isolated neutral Ni–Tl atom pair, spin treatment: unrestricted, state: lowest found
functional: scalar-relativistic Hartree-Fock
remark: unlike r2SCAN's
excess of α over β electrons at an interatomic distance of 0.8 Å: 3
excess of α over β electrons at an interatomic distance of 1.2 Å: 3
excess of α over β electrons at an interatomic distance of 1.3 Å: 3
excess of α over β electrons at an interatomic distance of 1.4 Å: 3
excess of α over β electrons at an interatomic distance of 1.5 Å: 3
excess of α over β electrons at an interatomic distance of 1.6 Å: 3

a Si dangling bond (backed by two Ge and one O) near the interface of HfO2/SiO2 on Si0.75Ge0.25(001) strained to Si, 0.4 Å into the Si0.75Ge0.25 from interface 4, the lower (001) face of Si0.75Ge0.25 against SiO2, total charge 0, reaction: among the atoms of Si-H + HCl, a step that breaks Si-H, O-H and Hf-Cl and forms Si-Cl and H-H
functional: HISS + transition-state theory with a kT/h prefactor
remark: one path at one site in one model; a more direct path may be much lower; the products have a lower arrangement; not checked against measurements
common logarithm of the zero-point-corrected back-reaction rate in s⁻¹ at 125 °C: -2.2
common logarithm of the zero-point-corrected back-reaction rate in s⁻¹ at 400 °C: 4.2

low-density non-crystalline InGaZnO₄ (mass density 5.53 g/cm³), O atom (bonded to 1 In, 1 Ga and 2 Zn at 1.87 to 2.30 Å), melt-quench model no. 4, without defects
functional: LAK on r2SCAN geometries
remark: such values missed their lab check; a learned potential made the glass
¹⁷O quadrupole coupling constant (C_Q): -1.73 MHz

reaction iPr-amd* + HI* → HiPr-amd* + I* on Cu(111), HiPr-amd: N,N'-diisopropylacetamidine, iPr-amd: N,N'-diisopropylacetamidinate
functional: RPBE//rev-vdW-DF2
remark: not checked against measurements
ΔEr (each adsorbed species calculated separately): -1.98 eV